Ni_Si at the 60° perfect dislocation in silicon (space group Fd-3m) (Burgers vector 1/2⟨110⟩, line along ⟨110⟩, glide plane (111), core structure: glide set, with a 5/7 ring and its core atoms paired along the line, one defect per 15.4 Å of line) was studied in r2SCAN meta-GGA, where its d<sub>NN</sub>(Ni) at the dislocation core, q = 0 equals 2.21 Å, its Löwdin atomic charge of Ni at the dislocation core (defect charge state 0) equals 0.49 e, its distance r from the core center, most stable site, charge state 0 equals 2.6 Å and its percentage excess in Voronoi volume, in the pristine core, at its preferred site in charge state 0 equals -0.3 %. Within r2SCAN meta-GGA, interstitial Ni at the perfect screw dislocation in gallium phosphide (space group F-43m) (Burgers vector 1/2⟨110⟩, line along ⟨110⟩, core structure: glide set, reconstructed with a double period, one defect per 15.4 Å of line) is found to have a d<sub>NN</sub>(Ni) at the dislocation core, q = 0 of 2.12 Å, a Löwdin atomic charge of Ni at the dislocation core (defect charge state 0) of 0.58 e, a distance r from the core center, most stable site, charge state 0 of 0.9 Å and a percentage excess in Voronoi volume, in the pristine core, at its preferred site in charge state 0 of 4.0 %. Within r2SCAN meta-GGA, an additional Ni atom dissolved in a-SiC:H (42% H) (charge state -1, ground-state site in each structural model, averaged over models) (remark: this method missed its lab check; the glass is a bond-switching model) is found to have a minimum interatomic distance to Ni of 1.78 Å.